{"formula": "bare Si(100), with buckled dimers (p(2×2))", "case": "C atom (bonded to 3 H and N; one of 8 alike) of intact adsorbed Sn(NMe2)4, coverage 0.85 per nm²", "xc": "r2SCAN on r2SCAN+rVV10 geometries", "remark": "at best metastable, as a reacted form is lower", "ground-state Bader charge of C [e]": 0.36, "final-state Bader charge of C, including the core-hole charge [e]": -0.75, "change in adsorbate Bader electron population from the ground state to the core-hole state (overestimates electron transfer)": 0.17, "range (max − min) of C 1s shifts over like atoms in the initial-state approximation [eV]": 0.59}
{"formula": "a free-standing (112) film of 7 cation layers cut from tetragonal (P42/nmc) HfO2", "case": "indexed on a 3.6 × 3.6 × 5.2 Å cell, bare", "xc": "r2SCAN+rVV10", "remark": "not checked against measurements; the film left that phase as it relaxed, and what it became depends on the search", "average bond distance in metal layer 7 counting from the face with the higher vacuum energy [angstrom]": 2.063}
{"formula": "O vacancy in the vicinity of the a-InGaZnO4/a-Al2O3 interface", "case": "1.4 Å from interface 2 in a-Al2O3, coordinated by 3 Al", "xc": "HSE06", "remark": "one site in one model; one charge is only metastable; a nearby site is lower; a lower state of another sort isn't counted; not converged with the cell's size; a lower structure may be missing; this method missed its lab check; includes rebonding", "E − EV of amorphous InGaZnO4 for the vertical +1 → +2 transition [eV]": 1.31, "reorganisation energy released in charge state +2 after vertical charge transition from +1 [eV]": 3.21, "ΔQ (+2/+1) [amu^½ Å]": 13.8}
{"formula": "planar-constrained hexagonal h-AlN with 16.7% of the cations replaced by La", "case": "pinned to the wurtzite polymorph's (0001) surface mesh, biaxial in-plane strain of 0%, cation disorder from a single Al40La8N48 SQS", "xc": "r2SCAN", "remark": "not checked against measurements", "unit-cell dimension a [angstrom]": 3.251, "c lattice parameter [angstrom]": 5.243}
{"formula": "reaction Ti(CH3NCH2)(N(CH3)2)* → Ti(N(CH3)2)* + CH3NCH2* on Si-terminated C54-TiSi2(111)", "xc": "r2SCAN+rVV10//rev-vdW-DF2", "remark": "this method puts whole depositions too far uphill", "energy of reaction with all species adsorbed separately [eV]": -0.30}
{"formula": "appearance of Br⁺ from gaseous ReBr4 under electron impact (co-products: ReBr3 + 2 e⁻)", "xc": "CCSD(T)//ωB97X-D3(BJ)", "remark": "not checked against measurements", "thermodynamic threshold energy at 0 K [eV]": 14.27}
{"formula": "unsupported 2-cation-layer Hf0.5Zr0.5O2 (001) slab cleaved from the monoclinic P21/c phase", "case": "bare, with alternating planes of hafnium and zirconium", "xc": "r2SCAN+rVV10", "remark": "not checked against measurements; it may have no barrier to the lower form; only metastable", "cation layer 1–2 spacing (numbering from the higher-E_vac side) [angstrom]": 2.618}
{"formula": "magnesium- and titanium-codoped wurtzite GaN, with 8.33% and 8.33% of cation sites occupied, respectively", "case": "(0001) film, biaxial strain ε = -2%, one Ga40Mg4Ti4N48 quasirandom cell, no domain walls", "xc": "r2SCAN", "remark": "the same calculation in r2SCAN+rVV10 missed its lab check", "out-of-plane d33,f of a substrate-clamped film [pm/V]": 1.57}
{"formula": "a-Al2O3 slab with 7.2 surface OH per nm²", "case": "inhibitor layer of benzotriazole (bound by benzotriazole + OH* → C6H4N3* + H2O), 1.11 nm² surface unit cell", "xc": "HSE06-D3(BJ)//r2SCAN+rVV10", "remark": "r2SCAN+rVV10 missed its lab check on layers' densities and losses; one patch of a glass that a learned potential made; the slab has a lower form", "full-layer coverage, until sites run out or further molecules gain over 0.8 eV less than the first [molecules per nm²]": 3.6}
{"formula": "ZrN", "sg": "Fm-3m", "case": "free-standing 0.69 nm thick (100) film, 3 atomic layers, 300 K, current along [011]", "xc": "PBEsol on rescaled r2SCAN geometries", "remark": "not checked against measurements", "Sharvin conductance per unit width with EF shifted by -0.2 eV [G₀/nm]": 7.84, "Sharvin conductance per unit width with EF shifted by -0.1 eV [G₀/nm]": 8.44, "Sharvin conductance per unit width with EF shifted by +0.1 eV [G₀/nm]": 8.91, "Sharvin conductance per unit width with EF shifted by +0.2 eV [G₀/nm]": 8.93}
{"formula": "metathesis reaction Zn(C2H5)2 + Si2H6 → ZnH(C2H5) + CH3CH2SiH2SiH3 in the gas phase", "xc": "transition-state theory with Eckart tunneling on ωB97M-V//ωB97X-D3(BJ)", "remark": "not checked against measurements", "log10 k at 100 °C (high-pressure limit, k in cm³ molecule⁻¹ s⁻¹)": -32.9, "log10 k at 200 °C (high-pressure limit, k in cm³ molecule⁻¹ s⁻¹)": -29.2, "log10 k at 300 °C (high-pressure limit, k in cm³ molecule⁻¹ s⁻¹)": -26.7, "log10 k at 400 °C (high-pressure limit, k in cm³ molecule⁻¹ s⁻¹)": -25.0}
{"formula": "gaseous SeO2Cl", "case": "name: chlorodioxoselenium", "xc": "CCSD(T)//ωB97X-D3(BJ)", "remark": "not checked against measurements", "vertical ionization potential [eV]": 11.36, "adiabatic ionization energy (rearranged cation) [eV]": 9.62, "vertical EA [eV]": 3.98, "negative-ion vertical detachment energy [eV]": 4.83}
{"formula": "CuAu-I ordered InGaAs2", "sg": "P-4m2", "case": "As on In's site, an ordered alloy, in its lowest form at each charge", "xc": "r2SCAN", "remark": "not checked against measurements", "lowest principal value of the elastic dipole tensor for q = +2, EF = E_VBM (positive = expansive) [eV]": -5.1, "intermediate principal value of the force dipole tensor (elastic dipole, positive for dilation of the crystal) in the +2 charge state, EF at the valence band top [eV]": 1.4, "largest principal value of the elastic dipole tensor in charge state +2 with the Fermi level at the VBM (positive for lattice expansion) [eV]": 1.4}
{"formula": "Si2H6 adsorbed on Sc/Si-terminated ScSi(010) (axes c < a < b)", "xc": "RPBE//rev-vdW-DF2", "remark": "the same calculation in rev-vdW-DF2 missed its lab check", "adsorption energy (negative values indicate binding) [eV]": -0.96, "formation energy (reference species: SiH4(g), H2(g)) [eV]": -0.84}
{"formula": "wurtzite ZnO:Hf with 4.17% cation-site substitution and 4.17% of cation sites vacant for charge compensation", "case": "fully relaxed, single Zn44Hf2O48 SQS", "xc": "r2SCAN+rVV10", "remark": "not checked against measurements", "static dielectric constant perpendicular to c at fixed strain": 9.00, "c-axis static dielectric constant, strain-clamped": 10.80}
{"formula": "amorphous In-Ga-O with In:Ga = 1:1", "case": "O atom (bonded to 1 In and 2 Ga at 1.85 to 2.23 Å), pristine structure from quench run 3", "xc": "HSE06 on r2SCAN geometries", "remark": "such values missed their lab check; a learned potential made the glass", "¹⁷O quadrupole coupling C_Q (eQV_zz/h) [MHz]": 6.31}